Calculated properties

[r2SCANh] NaLi5Cu4Be5Sn4SiS20 (I-4): E_form = -0.93 eV/atom
[r²SCAN] CsCl-type HfRu: theoretical density = 13.77 g cm⁻³, decomposition energy (negative if stable) = -289 meV/atom, cohesive energy E_c = 7.19 eV/atom, electronic DOS g(E_F) = 0.17 per eV per atom
[r2SCAN+rVV10] YZr4O9 (P1, triclinic) (remark: the magnetic order is undecided): largest atom-resolved magnetic moment = 0.16 μB, saturation magnetic polarisation J_s = 0.07 T, energy of the lowest non-ferromagnetic order relative to the ferromagnetic state = 0.0 meV per magnetic atom
[GW (G₀W₀@r2SCAN)] LiBeSb (F-43m, cubic), start: r²SCAN: computed energy band gap = 1.73 eV
[r²SCAN] strontium aluminate (C2, monoclinic), (100) facet: surface energy = 1.46 J m-2
[derived from the study of a defect (r2SCAN, against HSE06's band edges), and from the study of self-trapping (r2SCAN, with the carrier's self-interaction removed)] La3SbO7 (Cmcm): energy cost of replacing a hole with a proton = -1.29 eV
[r²SCAN] Y3S4 (I4/mmm): E_form = -2.35 eV/atom
[r²SCAN] Rb2Cu2TeS (Immm, orthorhombic): computed energy band gap = 1.51 eV
[r²SCAN] LiLa2CoO6 (R-3, rhombohedral): net magnetization = 0.20 μB/atom
[r2SCAN+U+rVV10] TlCu2O4 (I41/a): largest atom-resolved magnetic moment = 0.62 μB, saturation magnetic polarisation J_s = 0.00 T
[HSE] K2CaSnO4 (C2/m, monoclinic): net magnetization = 0.00 μB/atom
[HSE] KHfAsSe (R3m): computed smallest direct gap = 2.00 eV, computed band-gap energy (incl. SOC) = 0.96 eV
[RPA, on RPBE's structures] Mg2HfPd2 (I4/mmm), (001) surface, sites: 2: hydrogen adsorption energy in the random phase approximation = -0.21 eV, E_ads^RPA(CO) = -0.57 eV, RPA relative adsorption energy E_ad(H) − E_ad(CO) = 0.36 eV
[vdW-DF3-opt2] TiTa3S2 (P4/nmm): average volume per atom = 16.7 Å3/atom
[r²SCAN] Ta2W15In2Sb (Amm2, orthorhombic): E_form = 0.03 eV/atom
[r²SCAN] AgInGeS4 (I-4, tetragonal), (101) facet (remark: may be polar): surface energy = 0.52 J m-2
[r2SCAN+rVV10] tin(II) tetrafluoroborate (C2/m, monoclinic): K_0 = 46 GPa
[r²SCAN] Na2La2Ag(BO3)3 (Ima2, orthorhombic): K_0 = 88 GPa
[HSE06+D3] PbSnS2 (P21/c): computed energy band gap = 1.37 eV [measured: PbSnS2 (Pnma): optical gap = 1.05 eV]
[r²SCAN] Rb2ZnSiH6 (P63mc, hexagonal), (0001) facet: surface energy = 0.09 J m-2
[r2SCAN+rVV10] Mg22SnTe24 (P1, triclinic): K_0 = 35 GPa
[HSE] LiMg7V15AsO32 (Cm, monoclinic): E_form = -2.71 eV/atom
[r²SCAN] CrFe2 (P-3m1, trigonal): shear modulus = 99 GPa, Young's modulus = 253 GPa
[r2SCAN+rVV10] SrGa4Se7 (Pmn21): K_0 = 25 GPa
[r²SCAN] K2PtTe2 (Immm, orthorhombic): ε_elec from r2SCAN = 6.37
[r2SCAN+U, scaled to measurement] SrCaBe(SO4)F4 (I-4m2, tetragonal): r²SCAN+U emission energy E_em of Mn²⁺ = 2.74 eV
[HSE] ScTi2N3 (Immm, orthorhombic): computed energy band gap = 0.00 eV
[HSE] CrVO4-type iron vanadate: E_form = -2.12 eV/atom [measured: FeVO4 (P-1): formation enthalpy = -277.72 kcal/mol (298 K)]
[r2SCAN+rVV10] CaBiO2Cl (P21/m, monoclinic), (100) facet: ionization potential = 6.67 eV
[RPBE] Mg3Pd20Si6 (F-43m, cubic), (111) facet: RPBE-calculated hydrogen adsorption energy ΔE_H* = -0.23 eV
[r²SCAN] K2TiO2(O2) (C2/c, monoclinic), (10-1) facet: surface energy = 0.51 J m-2
[r2SCAN+rVV10] ThSe2 (Pnma): E_form = -2.04 eV/atom